Task: estimate the HSE06 on r2SCAN geometries result for an O atom (bonded to 3 In and 1 Ga at 2.03 to 2.31 Å) in amorphous InGaZnO4 of low density (4.75 g/cm³) (defect-free, quenched sample 7) (remark: such values missed their lab check; a learned potential made the glass).
Answer: ¹⁷O quadrupolar coupling constant C_Q -3.51 MHz

Task: estimate the PBEsol on HSE06 geometries result for cobalt at the gallium position (CoGa) in monoclinic gallium oxide (charge -1, spin 3/2, on the Ga site with 6 O at a mean 2.00 Å, about Cs symmetry, nucleus: O with 3 Ga at 1.84 to 2.03 Å and 1 Co at 2.09 Å, 2.09 Å from the atom with the most spin, mean of 3 alike) (remark: the sign means little, as η is near 1).
Answer: ¹⁷O NQCC -3.02 MHz

Task: estimate the DD-PBE0 on HSE06 geometries result for lanthanum at the hafnium position (LaHf) in baddeleyite-type hafnium oxide (charge +2, spin 3/2, about C1 symmetry, nucleus: Hf with 7 O at 2.05 to 2.18 Å, 7.05 Å from the atom with the most spin) (remark: a lower, rearranged state exists).
Answer: net spin within the atom's Voronoi cell -0.022 electrons

Q: What does rev-vdW-DF2 give for NiCp adsorbed on Ni/Si-terminated NiSi(111)?
A: The Bader charge on the adsorbate (net) is -0.25 e, the adsorption-induced work function change at a coverage of one adsorbate per 1.16 nm² is -0.55 eV and the highest unscaled harmonic adsorbate frequency ω$_{max}$ is 3154 1/cm.

Task: estimate the r2SCAN+rVV10 result for the reaction O-H* + RuO4 → O-RuO3(OH)* on amorphous Si$_2$N$_2$O surface model with NH$_2$, OH and NH groups at respective areal densities of 1.7, 3.4 and 3.4 nm⁻² (supercell area of 1.18 nm²) (remark: this method missed its lab check on barriers; its edge-sharing tetrahedra may be unusually reactive; one patch of a glass that a learned potential made; the slab has a lower form).
Answer: saddle-point energy relative to the isolated reactants 0.51 eV

Task: estimate the r²SCAN result for Zr segregated at the Σ5 (310)[001] symmetric tilt grain boundary in bcc Mo (Mo-site substitution at the site of greatest compression, GB area per solute 0.78 nm²) (remark: this method missed its lab check).
Answer: impurity segregation energy with respect to the substitutional position in bulk Mo (negative = attractive) 0.07 eV

Q: What does r2SCAN+rVV10//PBE0-D3(BJ) give for the gas-phase reaction Mo(acac)3 → Mo(acac)2(CH3) + CH3C(O)CHCO (acac: acetylacetonate) (remark: not checked against measurements)?
A: The enthalpy of reaction at 298 K is 315.1 kJ mol⁻¹.

Task: estimate the HSE06 ΔSCF on r2SCAN geometries result for a Ga atom (neighbours O at 1.79, 1.83, 1.88 and 1.90 Å; nearest metal Ga at 2.91 Å; 2.97 Å from the defect) at interstitial H (charge +1; as a hydroxyl; nearest metals Ga at 2.4 Å, Ga at 2.6 Å, In at 2.6 Å, Ga at 2.8 Å and Ga at 2.9 Å) in a-InGaZnO (In:Ga:Zn = 1:4:1) (remark: not checked against measurements; a learned potential made the glass; includes a lasting rearrangement of the glass; without the cell's charged background, about 0.2 eV higher per unit of positive charge).
Answer: Ga 2p core-level shift (CLS) from the mean Ga binding energy in the pristine film 0.48 eV